Simulation summary

film of trigonal GeO2(10-10) on ML MoS2 | r²SCAN+rVV10 (remark: an idealized interface; this method failed its lab check) | relaxed-ion A/C of the interface 7.8 m²/F | extra SiO₂-equivalent thickness with electronic and lattice screening 2.7 Å
film of cubic BN(110) on ML SnS2 | r²SCAN+rVV10 (remark: an idealized interface; this method failed its lab check) | relaxed-ion A/C of the interface 10.8 m²/F | extra SiO₂-equivalent thickness with electronic and lattice screening 3.7 Å
P41212 SiO2(101) on monolayer WS2 | r²SCAN+rVV10 (remark: an idealized interface; this method failed its lab check) | relaxed-ion A/C of the interface 1.3 m²/F | extra SiO₂-equivalent thickness with electronic and lattice screening 0.5 Å
film of La2Zr2O7(110) on RuAl(110) | r²SCAN+rVV10 (remark: an idealized interface; this method failed its lab check) | relaxed-ion A/C of the interface 1.9 m²/F | extra SiO₂-equivalent thickness with electronic and lattice screening 0.6 Å
film of TiO2(101) [P42/mnm] on Pt(111), which rearranged | r²SCAN+rVV10 (remark: it rests on a soft mode; an idealized interface; this method failed its lab check) | relaxed-ion A/C of the interface 0.1 m²/F | extra SiO₂-equivalent thickness with electronic and lattice screening 0.1 Å
film of tetragonal HfO2(101) on Pd(111) | r²SCAN+rVV10 (remark: it rests on a soft mode; an idealized interface; this method failed its lab check) | relaxed-ion A/C of the interface 1.2 m²/F | extra SiO₂-equivalent thickness with electronic and lattice screening 0.4 Å
film of SrF2(110) on Mo2N(001) | r²SCAN+rVV10 (remark: an idealized interface; this method failed its lab check) | relaxed-ion A/C of the interface -3.5 m²/F | extra SiO₂-equivalent thickness with electronic and lattice screening -1.2 Å
Fm-3m SrF2(110) on Fm-3m Au(110) | r²SCAN+rVV10 (remark: an idealized interface; this method failed its lab check) | relaxed-ion A/C of the interface 0.4 m²/F | extra SiO₂-equivalent thickness with electronic and lattice screening 0.1 Å
Fm-3m BaF2(110) on monolayer MoTe2 | r²SCAN+rVV10 (remark: an idealized interface; this method failed its lab check) | relaxed-ion A/C of the interface 7.0 m²/F | extra SiO₂-equivalent thickness with electronic and lattice screening 2.4 Å
Fm-3m BaF2(110) on P42/mnm IrO2(100) | r²SCAN+rVV10 (remark: an idealized interface; this method failed its lab check) | relaxed-ion A/C of the interface 0.2 m²/F | extra SiO₂-equivalent thickness with electronic and lattice screening 0.1 Å
film of Si2N2O(100) on ML MoS2 | r²SCAN+rVV10 (remark: carriers leaked into the film; an idealized interface; this method failed its lab check) | relaxed-ion A/C of the interface -6.2 m²/F | extra SiO₂-equivalent thickness with electronic and lattice screening -2.2 Å
film of Si2CN4(100) on Fe(110) | r²SCAN+rVV10 (remark: an idealized interface; this method failed its lab check) | relaxed-ion A/C of the interface -2.7 m²/F | extra SiO₂-equivalent thickness with electronic and lattice screening -0.9 Å
Fm-3m SrF2(111) on I4/mmm WSi2(110) | r²SCAN+rVV10 (remark: an idealized interface; this method failed its lab check) | relaxed-ion A/C of the interface -1.2 m²/F | extra SiO₂-equivalent thickness with electronic and lattice screening -0.4 Å
P21 HfZrO4(001) on Fm-3m ZrN(100) | r²SCAN+rVV10 (remark: carriers leaked into the film; an idealized interface; this method failed its lab check) | relaxed-ion A/C of the interface -0.1 m²/F | extra SiO₂-equivalent thickness with electronic and lattice screening 0.0 Å
film of YAlO3(001) on Ir(110) | r²SCAN+rVV10 (remark: an idealized interface; this method failed its lab check) | relaxed-ion A/C of the interface -0.8 m²/F | extra SiO₂-equivalent thickness with electronic and lattice screening -0.3 Å
film of SiO2(100) [P41212] on Al(110) | r²SCAN+rVV10 (remark: an idealized interface; this method failed its lab check) | relaxed-ion A/C of the interface 1.5 m²/F | extra SiO₂-equivalent thickness with electronic and lattice screening 0.5 Å